## β-CdH2O2, 2D form, 1-layer slab
LDA results
CBM effective mass: 0.43 mₑ

## HfZr4O10 (I4/m)
PBE results
CBM effective mass: 0.77 mₑ

## Al5PAs4 (Cm)
PBE results
remark: doubtful
CBM effective mass: 0.32 mₑ

## orthorhombic GeS (Pnma, no. 62), 2D form, N = 2 layers
LDA results
CBM effective mass: 2.21 mₑ